Formula & Symmetry & System & Theory & Result \\
\hline
copper & Fm-3m & cleavage fracture on a (111) plane decorated with Al_Cu substitutional defects, aluminum sheet concentration 9.04/nm², equivalent to 1 in every 2 primitive planar cells, neutral supercell, split at an interlayer distance of 2.06 Å & r2SCAN & energy per unit area to pull the two halves far apart without relaxation 2.762 J/m2 \\
molybdenum disilicide & I4/mmm & cleavage fracture on a (001) plane decorated with Ta_Mo substitutional defects, C11b structure with 2.44 Ta atoms per nm² (equivalently 1 per 4 2D primitive cells), neutral cell, separation between planes 1.33 Å apart, both cleavage faces terminated by Si & r2SCAN & rigid-body separation energy E_sep at a crack opening of 0.25 Å 0.390 J/m2; rigid-body separation energy E_sep at a crack opening of 0.45 Å 1.012 J/m2; rigid-body separation energy E_sep at a crack opening of 0.58 Å 1.460 J/m2; rigid-body separation energy E_sep at a crack opening of 0.65 Å 1.704 J/m2; rigid-body separation energy E_sep at a crack opening of 0.9 Å 2.533 J/m2; rigid-body separation energy E_sep at a crack opening of 1.4 Å 3.810 J/m2 \\